clean (0001) surface of ruthenium, O atom (bonded to C and Si) of intact adsorbed Si(nPr)(OMe)3, adsorbate coverage of 0.63 per nm²; PBEsol ΔSCF on r²SCAN+rVV10 geometries (remark: not checked against measurements); core-level O 1s binding-energy shift (relative to O bonded to C and Si in gaseous Si(nPr)(OMe)3, after adding the adsorbate-free surface's work function) 0.34 eV
bare monoclinic-phase HfO₂ (1̄11) substrate, C atom (in C2H6N; bonded to 3 H and N; one of 2 alike) of the adsorbed product of the step Ta(NMe2)5 → Ta(NMe2)4* + NMe2*, adsorbate coverage of 0.76 per nm²; PBEsol ΔSCF on r²SCAN+rVV10 geometries (remark: not checked against measurements; the product may have lower forms); C 1s CLS relative to the C bound to 3 H and N in gas-phase PDMAT -0.56 eV
a-InGaZnO (In:Ga:Zn = 1:4:1), O atom (bonded to 3 Ga; 2.70 Å from the defect) at interstitial H (charge -1; as a hydroxyl; nearest metals Ga at 2.5 Å, Ga at 2.5 Å, Ga at 2.7 Å, Ga at 2.9 Å and Zn at 2.9 Å); LAK on r²SCAN geometries (remark: such values missed their lab check; a learned potential made the glass; metals trap two of the electrons, and in HSE06 such forms are almost never as stable as charge +1; includes a lasting rearrangement of the glass); nuclear quadrupole coupling constant C_Q of ¹⁷O 3.91 MHz
amorphous InGaZnO4 of low density (5.24 g/cm³), O atom (neighbours Ga at 1.87 Å (which has 4 O), In at 2.03 Å (5 O), In at 2.19 Å (5 O); 2.39 Å from the defect) at an O vacancy (charge +2; the missing O was bonded to 1 In and 2 Zn; nearest metals Zn at 2.2 Å, In at 2.4 Å, Zn at 3.0 Å, Ga at 3.1 Å and Ga at 3.2 Å); r²SCAN with a full core hole (remark: such values missed their lab check; a learned potential made the glass); chemical shift of the O K absorption edge onset vs. the same atom with the defect absent -0.94 eV; ΔE_centroid (O K-edge XAS, relative to the same atom without the defect) -0.36 eV
silicon vacancy (V_Si) in the vicinity of the Si(111)-Si₃N₄ interface, 4.6 Å into Si from interface 1, 4-fold Si-coordinated site; HISS (remark: one site in one model; a nearby site is lower; a lower state of another sort isn't counted; not converged with the cell's size; the same calculation in HSE06 missed its lab check); defect effective U parameter centered on charge state -1 0.70 eV
aqueous-phase oxidation of Si(OH)₂F-CH₃ at its Si-C bond by H₂O₂ with F⁻ anion (cluster model of a low-k organosilicate), 3 additional explicit water molecules, 1 M preassociated etchant, stepwise oxidation; r²SCAN-D4/SMD//B3LYP-D4 (remark: this method missed its lab check; the change with temperature is unreliable); decadic logarithm of the Eyring–Polanyi rate per bond in s⁻¹ at 80 °C with the pre-formed etchant complex at 1 mol dm⁻³ -1.7
GaN(0001) with three quarters of the topmost Ga atoms bearing OH and the remaining quarter bearing H₂O, reaction O-H* + ZnEt2 → O-ZnEt* + C2H6 (first ligand exchange), slab model with a 1.05 nm² lateral cell; rev-vdW-DF2//r²SCAN+rVV10 (remark: not checked against measurements; the polar slab has an unscreened field); adsorption energy before reaction (negative if bound) -0.29 eV
Pca2₁ HfO₂ with Ba on 3.12% and Ta on 6.25% of the cation sites, σ = 0, Hf₂₉Ta₂BaO₆₄ SQS (one configuration), monodomain, direction 1 = longest axis, direction 3 = +P defined from the fluorite structure; r2SCAN (remark: not checked against measurements); 33 component of the piezoelectric stress tensor e -1.38 C m⁻²; 31 component of the piezoelectric stress tensor e -2.21 C m⁻²; 32 component of the piezoelectric stress tensor e -1.53 C m⁻²; 15 component of the piezoelectric stress tensor e -0.28 C m⁻²; 24 component of the piezoelectric stress tensor e 0.72 C m⁻²
Al₃Lu (#221), V_Lu-Cᵢ complex; RPBE + defect scattering theory (remark: not checked against measurements); dρ_0/dc (c → 0) 20.1 μΩ cm per at.%
beta-Ga2O3 (C2/m), Fe on Ga's site next to Mg on Ga's site, charge -1, spin 5/2, on the Ga site with 6 O at a mean 2.00 Å and the Ga site with 6 O at a mean 2.00 Å, about C1 symmetry, nucleus: Mg with 6 O at 2.00 to 2.14 Å, part of the defect, 3.01 Å from the atom with the most spin; DD-PBE0 on HSE06 geometries (remark: the isotropic part lacks core polarization); ²⁵Mg isotropic hyperfine coupling constant -0.24 MHz; ²⁵Mg axial hyperfine parameter b (A∥ = a + 2b) -0.17 MHz
otherwise adsorbate-free GaSb(110) surface, reaction Cl* + H* → HCl(g) (recombinative desorption) at two top atoms that face each other across a trough (Ga-Cl and Sb-H), slab model with a 1.58 nm² lateral cell; ωB97M-V//r²SCAN+rVV10 (remark: not checked against measurements); energy change of reaction, final state = separated products 0.90 eV; reaction energy to the adsorbed products, before desorption 0.50 eV; E_des of the gaseous product 0.40 eV
W (Pm-3n), Ag migration by the interstitial mechanism; r2SCAN; Bader atomic charge of silver in the transition-state configuration -0.87 e; Ag magnetic moment at the saddle point 0 Bohr magnetons; transition-state relaxation volume 23.4 Å^3; nearest silver-tungsten distance at the transition state 2.25 Å
hydroxylated monoclinic ZrO₂(001) surface (7.5 bridging OH/nm²), N atom (in C6H18N3Zr; bonded to 2 C and Zr; one of 2 alike) of the adsorbed product of the step O-H* + Zr(NMe2)4 → O-Zr(NMe2)3* + HNMe2, adsorbate coverage of 0.93 per nm²; PBEsol ΔSCF on r²SCAN+rVV10 geometries (remark: its lab check passed, but had no case like this; the product may have lower forms); BE(N 1s) relative to E_vac of the surface prior to adsorption (single-line experimental calibration) 402.52 eV
A-lanthana, Sr_La defect, μ_tot(q = 0) = 1 μB, μ_tot(q = -1) = 0 μB; HISS (remark: the same atoms are lower as another defect; the host also self-traps holes; such values missed their lab check); vertical optical ionization energy, hole to the valence band, initial charge state 0 2.19 eV
O₂(ads) on Ir(111) at a preadsorbed hfac coverage of 1.9 nm⁻², 1.61 nm² cell, hfac: hexafluoroacetylacetonate; RPBE//rev-vdW-DF2 (remark: the same calculation in rev-vdW-DF2 missed its lab check on clean surfaces); adsorption energy E_ads (negative = bound) -0.52 eV
SiC (silicon carbide) (#186), F_C at the C core of the Frank partial bounding an intrinsic stacking fault, polytype 4H, Burgers vector b = 1/4[0001], line sense ⟨11-20⟩, fault lying in (0001), best core structure located, defects 12.3 Å apart along the core; HSE06 on r²SCAN geometries (remark: not checked against measurements); ground-state charge of the core-segregated defect with EF at the middle of the band gap 1 e; lowest-formation-energy charge state in the bulk crystal, EF at midgap 1 e; charge transition level ε(+1/0) at the dislocation core, relative to the bulk VBM 1.64 eV; Fermi level above the bulk VBM at which the defect in the bulk changes between charge states +3 and +1 1.12 eV; Fermi level above the bulk VBM at which the defect in the bulk changes between charge states +1 and 0 2.88 eV; Fermi level above the bulk VBM at which the defect in the bulk changes between charge states 0 and -1 3.02 eV
elementary step (CH₃)₃CNH₂* → CH₃C(CH₂)(CH₃)NH₂* + H* on CH₂CHCH₂-covered Mo(110) with 2.7 preadsorbed CH₂CHCH₂ per nm², slab area 1.12 × 10⁻¹⁴ cm² per cell; harmonic transition-state theory on r²SCAN+rVV10//rev-vdW-DF2 (remark: the same calculation in rev-vdW-DF2 missed its lab check on clean surfaces' barriers; any barrier to entering the layer is left out; may be too fast, as any rise to the separated fragments isn't counted); log10 of the probability of reaction per impinging gas molecule at 300 °C, provided the layer does not block it -1.0
gas-phase ligand exchange between AlH₂F and SiH₄ to form AlH₃ and SiH₃F; transition-state theory with Eckart tunneling on r²SCAN-D4//ωB97X-D3(BJ) (remark: not checked against measurements); log10 of the bimolecular rate constant in cm³/(molecule·s) at 100 °C (high-pressure limit) -19.5; log10 of the bimolecular rate constant in cm³/(molecule·s) at 200 °C (high-pressure limit) -18.0; log10 of the bimolecular rate constant in cm³/(molecule·s) at 300 °C (high-pressure limit) -17.0; log10 of the bimolecular rate constant in cm³/(molecule·s) at 400 °C (high-pressure limit) -16.3
HfSiO₄ (hafnium silicate) (#141), F_O defect, μ_tot(q = +1) = 0 μB, μ_tot(q = 0) = 1 μB; r2SCAN (remark: one charge is never the lowest (negative U); such energies were too low in their lab check); vertical photoionization energy for electron emission from charge state 0 3.83 eV; classical (Franck-Condon) emission energy for radiative hole capture at charge 0 2.16 eV
amorphous In-Ga-O with In:Ga = 3:1, O atom (of those within 4 Å) whose 1s level changes most at an O vacancy holding two H (charge 0); HSE06 on r²SCAN geometries (remark: such values missed their lab check; a learned potential made the glass); mean absolute ¹⁷O NQCC (C_Q) of 8 oxygen sites 3.66 MHz; ¹⁷O NMR quadrupolar coupling magnitude abs(C_Q), lowest of 8 sites 1.87 MHz; highest absolute value of C_Q(¹⁷O) across 8 sites 5.92 MHz; ¹⁷O NQCC (C_Q) magnitude scatter (1σ, N = 8 sites) 1.80 MHz
α-molybdenum(VI) oxide, Wᵢ defect; r²SCAN+rVV10 with HSE06 band edges (remark: a lower state may be missing; spin-orbit coupling matters here, and is left out; less sure for a partly filled d or f shell; an unsure finite-size correction; the host's gap is unsure); trap level Et − Ev (+5/+6) 1.31 eV; trap depth Ec − Et (+5/+6) 1.94 eV
amorphous GeSe2, reaction Ge-Se + H2S → Ge-SH + H-Se of one molecule with one Ge-Se bond, at one 2.38 Å bond picked for a low product, with the attacked Ge bonded to 4 Se, and the leaving Se to 2 Ge at an angle of 81° to the bond, in the product; r²SCAN+rVV10 (remark: a learned potential made the glass); net charge on the attacked Ge by Bader partitioning 1.07 e; Bader charge on the leaving Se atom -0.21 e; q_Bader(S of the molecule) -0.35 e; Bader charge q(H) of the transferred atom -0.01 e
β-Si₃N₄(0001) with NH₂ and NH coverages of 6.0 and 6.0 nm⁻², etch step (*N)2(*NH)Hf(NH2) + HCl(g) → (*N)2(*NH)HfCl + NH3(g) (HCl replacing NH2; Hf in place of the reacting Si atom; the site also has a dative bond to *NH), simulation box with 1.50 nm² in-plane area; r²SCAN+rVV10 (remark: not checked against measurements); energy of reaction for infinitely separated reactants and products -1.45 eV; E(adsorbed products) − E(separated reactants) -1.87 eV; desorption energy of the gas-phase product 0.42 eV
bare amorphous Al2O3, one impact of a neutral 15 eV Ar atom, incident along the normal, aimed at a point 0.1 Å from the highest Al atom, on a line that passes 0.10 Å from Al 0.5 Å below the top and 1.69 Å from O at the top, slab at 0 K, at the moment of the greatest force on the projectile; r²SCAN+rVV10 on r²SCAN geometries (remark: not checked against measurements; one trajectory, not a mean; a learned potential made the glass); E_pot − E_pot(slab at rest, projectile at ∞) 8.30 eV
Cd-Se bond breaking by H₃PO₄(aq) in CdSe modeled as a Cd(OH)(H₂O)₂-SeH cluster, alternative path (not the lowest found) with the incoming ligand adding to the metal first, 3 extra explicit waters, 1 M etchant; ωB97M-V/SMD//B3LYP-D4 (remark: this method missed its lab check; the metal has fewer neighbors than in many solids, so may react far more easily than its film; the metal may hold too few waters; ωB97M-V's barriers on metals are below measured ones); Gibbs free energy barrier at 25 °C (largest rise from the reactants or any preceding minimum) 45.7 kJ/mol
the first transition state in the aqueous cleavage of the Si-O bond of Si(OSiH3)F2-OSiH3 (a cluster model of SiO2) by H3PO4, no further explicit waters, etchant at 1 mol/L, associative path; at this point: Si-O forms; B3LYP-D4/C-PCM; interatomic distance r(Si-O) for the bond to the departing group 1.640 Å; modulus of the imaginary frequency ωi 114 cm-1; incipient Si–O bond length 2.236 Å; angle of the bond being formed to the leaving-group bond 85 deg
α-cristobalite SiO₂(101) with a single-silanol density of 4.9 nm⁻², reaction Mg-O-H* + AlMe3 → Mg-O-AlMe2* + CH4 (next cycle's ligand exchange; following O-H* + MgCp2 → O-Mg(C5H5)* + CpH and then O-Mg(C5H5)* + H2O → O-Mg(OH)* + CpH; the grafted Mg is bonded to two O and one OH of the surface), simulation box cross-sectional area: 1.63 nm2; transition-state theory on r²SCAN+rVV10 (remark: this method missed its lab check on barriers; other bonds change too; the reference surface relaxed to a lower form; the starting fragment isn't quite the equation's; the surface rearranged as it relaxed); base-10 logarithm of the forward reaction rate constant (s⁻¹) from the adsorbed complex at 100 °C -1.2; base-10 logarithm of the forward reaction rate constant (s⁻¹) from the adsorbed complex at 200 °C 1.8; base-10 logarithm of the forward reaction rate constant (s⁻¹) from the adsorbed complex at 300 °C 3.7; base-10 logarithm of the forward reaction rate constant (s⁻¹) from the adsorbed complex at 400 °C 5.0
c-silicon, Ba_Si defect, 1×10²⁰ defects per cm³ in the +1 charge state, 1 unpaired spin each, Ba displaced from the lattice site, without phonon-carrier scattering; r²SCAN + T-matrix and Boltzmann transport (remark: this method missed its lab check on dopants that give free carriers; leaves out scattering by the defect's spin or reorientation; rough, as an atom is too loosely held to be harmonic); lattice thermal conductivity at room temperature with a boundary scattering length of 20 nm 11.2 W/m·K; lattice thermal conductivity at room temperature with a boundary scattering length of 100 nm 18.3 W/m·K; lattice thermal conductivity at room temperature with a boundary scattering length of 1000 nm 24.0 W/m·K
aqueous [Cu(C2H2N3)(C2H3N3)(H2O)3]⁺, square pyramidal, doublet, ligand bound by 2 ring N, protonated at ring N; ligand, in any protonation state: 1,2,4-triazole; B3LYP-D4/C-PCM with no outer waters; shortest bond length from Cu to the ligand's ring N 1.964 Å; longest bond length from Cu to the ligand's ring N 1.996 Å; d_min(Cu–OH2) 2.044 Å; d_max(Cu–OH2) 2.291 Å
Ge dangling bond (backed by two O and one Ge) with added NH2 near the interface of GeO2 on Ge(001) (model 2), distance from interface 1 into the amorphous GeO₂: 1.2 Å; HISS (remark: one site in one model; the site was built around H, so may be tight; a lower structure may be missing; its depth differs with its charge; not checked against measurements); E_bind (>0 = bound) relative to free NH₂•, charge 0 before and after 3.69 eV; NH₂ removal energy to a free NH₂ radical with EF at the germanium valence-band maximum 2.94 eV; energy released on binding a free NH₂ radical, Fermi level at the middle of the Ge band gap 3.41 eV; binding energy of NH₂ relative to the free radical (positive = bound), Fermi energy at the Ge conduction band edge 3.42 eV
α-quartz germania, Y_Ge-F_O complex, charge -1, spin 1/2, about C1 symmetry, nucleus: Ge with 3 O at 1.77 to 1.79 Å, with the most spin; r²SCAN on HSE06 geometries (remark: this charge is never the stable one); germanium-73 quadrupole coupling constant (QCC) 22.6 MHz; N↑ − N↓ in the atom's Voronoi cell 0.453 electrons
amorphous In-Ga-O with In:Ga = 1:2, Ga atom (bonded to 5 O; 2.62 Å from the defect) at an O vacancy holding one H (charge -1; as H on metal; the missing O was bonded to 2 In and 1 Ga; nearest metals In at 1.9 Å, In at 1.9 Å, Ga at 1.9 Å, In at 3.3 Å and Ga at 3.5 Å); HSE06 on r²SCAN geometries (remark: such values missed their lab check; a learned potential made the glass; metals trap two of the electrons, and in HSE06 such forms are almost never as stable as charge +1; the sign means little, as η is near 1); ⁷¹Ga C_Q -22.8 MHz